| compound | space group | system | functional | remark | result |
|---|---|---|---|---|---|
| Ru | P63/mmc | adsorbed atomic F on the (0001) surface, unreconstructed, with the A step (close-packed, with a square microfacet), on the vicinal (01-19) surface with terraces 10.5 Å wide on average, between A and B steps in turn, one F per 8.1 Å of step, with F in the terrace's middle, in an hcp hollow, bonded to 3 Ru of the terrace | DFT (PBEsol) | not checked against measurements | energy relative to its best terrace site 0.12 eV |
| amorphous In-Ga-Zn oxide (In:Ga:Zn = 3:2:1) | - | Zn atom (bonded to 4 O at 1.94 to 2.20 Å), defect-free, quenched sample 2 | r2SCAN meta-GGA | such values missed their lab check; a learned potential made the glass | quadrupole coupling C_Q of ⁶⁷Zn 24.3 MHz; field-gradient asymmetry η 0.42 |
| SiO2(101) surface in the α-cristobalite phase with a silanol number of 4.9 OH/nm² (single silanols) | - | etch step (*O)SiF3 + HF(g) → *OH + SiF4(g) (HF breaking the last Si-O back bond), cell area 1.63 nm² | rev-vdW-DF2//r2SCAN+rVV10 | not checked against measurements | adsorption energy before reaction (negative if bound) -0.57 eV; reaction energy (from the separated reactants to the separated products) -0.07 eV; reaction energy (from the separated reactants to the adsorbed products, before desorption) -0.32 eV; desorption energy of the gaseous product 0.25 eV |
| gallium arsenide | - | point defect F_As, neutral, off-site F, vacancy–interstitial-like, defect concentration 1×10²⁰ cm⁻³ | r2SCAN + T-matrix and Boltzmann transport | this method missed its lab check | reduction of the lattice thermal conductivity at 300 K 54 %; added thermal resistivity at 300 K 27 m K/kW |
| wurtzite GaN with B on 4.17% of the cation sites | - | (0001) film at -2% biaxial strain, one quasi-random Ga46B2N48 cell | DFT (PBEsol) | the same calculation in HSE06 missed its lab check | calculated band gap (counting any defect levels) 2.05 eV |
| layered hexagonal (held flat) AlN with Sc on 41.7% of the cation sites | - | clamped to the wurtzite phase's (0001) plane at -3% biaxial strain, one quasi-random Al28Sc20N48 cell | r2SCAN meta-GGA | not checked against measurements | energy relative to the wurtzite film 417.1 meV per formula unit |
| diamond cubic Si | Fd-3m | W on Si's site, neutral, 2 unpaired electrons, 1e20 defects/cm³ | PBEsol (partly with r2SCAN force constants) + T-matrix and Boltzmann transport | the same calculation in r2SCAN missed its lab check; leaves out scattering by the defect's spin or reorientation; from a small supercell, whose images affect the defect strongly | lattice thermal conductivity at 300 K (with only the defect's mass change) 52.0 W/(m K); lattice thermal conductivity at 300 K (with only the defect's force-constant change) 80.9 W/(m K) |
| monoclinic (P21/c) HfO2 with Al on 12.5% of the cation sites, Ge on 6.25% of the cation sites and compensating vacancies on 3.12% of the O sites | - | stress-free, one quasi-random Hf26Al4Ge2O62 cell | r2SCAN+rVV10 | - | mean static permittivity (at fixed strain) 18.0; lowest principal static permittivity (at fixed strain) 15.6; middle principal static permittivity (at fixed strain) 18.5; highest principal static permittivity (at fixed strain) 19.7 |
| B-doped Ge (Fd-3m, 2.0×10²⁰ cm⁻³, 0.463 at.% substitutional B) | - | neutral dopants in a periodic supercell, undoped r2SCAN lattice parameters, without SOC, CBM taken at L | r2SCAN meta-GGA | the same calculation in HSE06 missed its lab check; the band edge that is followed isn't the host's outermost in this method | calculated change in the band gap (undoped host with as many holes in jellium) 0.002 eV |
| amorphous In-Zn oxide (In:Zn = 1:3) | - | O atom (bonded to 1 In and 3 Zn at 1.99 to 2.17 Å), defect-free, quenched sample 3 | r2SCAN meta-GGA | such values missed their lab check; a learned potential made the glass | quadrupole coupling C_Q of ¹⁷O -2.52 MHz; field-gradient asymmetry η 0.19 |
| scandium trialuminide | Pm-3m | isolated 1.89 nm thick (111) slab, thickness of 8 atomic planes | PBEsol on rescaled r2SCAN geometries | not checked against measurements | excess energy over the bulk crystal (0 K) 0.157 eV/atom; excess energy per nominal surface area (0 K) 1.40 J/m² |
| non-crystalline InGaZnO4 | - | O atom (neighbours In at 2.09 Å (which has 5 O), In at 2.10 Å (5 O), In at 2.14 Å (5 O); 2.63 Å from the defect) at an O vacancy (charge +2; the missing O was bonded to 2 In and 2 Zn; nearest metals Zn at 2.2 Å, In at 2.4 Å, In at 2.4 Å, Ga at 3.0 Å and Zn at 3.5 Å) | r2SCAN with a full core hole | such values missed their lab check; a learned potential made the glass; includes a lasting rearrangement of the glass | shift of the onset of the O K-edge absorption (relative to the same atom without the defect) -0.21 eV; shift of the centroid of the O K-edge absorption (relative to the same atom without the defect) 0.24 eV |
| In-Ga-Zn oxide (amorphous, 4:2:3 metal atomic ratio) | - | O atom (bonded to 2 In, 1 Ga and 1 Zn at 1.84 to 2.43 Å), non-defective cell, melt-quench realization 6 | HSE06 on r2SCAN geometries | such values missed their lab check; a learned potential made the glass | quadrupole coupling C_Q of ¹⁷O 3.31 MHz |
| monolayer WSe2 sandwiched between two MoSe2 monolayers in AbA BcB CbC registry (lettered from the bottom) | - | sites labeled bottom to top, uppercase for anions and lowercase for cations, strained to the same lattice parameter | rev-vdW-DF2 | not checked against measurements | valence band maximum relative to the vacuum above -5.214 eV; conduction band minimum relative to the vacuum above -4.187 eV |
| In-Ga-Zn oxide (amorphous, 1:3:2 metal atomic ratio) | - | O atom (bonded to 2 Ga and 1 Zn at 1.84 to 1.92 Å) (the lower in coupling of 2 such), non-defective cell, melt-quench realization 5 | LAK on r2SCAN geometries | such values missed their lab check; a learned potential made the glass | quadrupole coupling C_Q of ¹⁷O 4.34 MHz |
| sublimation Au2(C10H17N2)2(s) → Au2(C10H17N2)2(g) (C10H17N2 has SMILES CC1(C)CC2CC(C)(C)[N-]C2=N1) | - | molecular crystal, space group Pbca, Z = 4 | r2SCAN-D4//rev-vdW-DF2 | the same calculation in rev-vdW-DF2 missed its lab check on differences between like compounds | static sublimation energy (no vibrations) 149.3 kJ/mol; sublimation enthalpy at 298 K (estimated as the static energy minus 2RT) 144.3 kJ/mol; D4 dispersion part of the static sublimation energy 95.2 kJ/mol |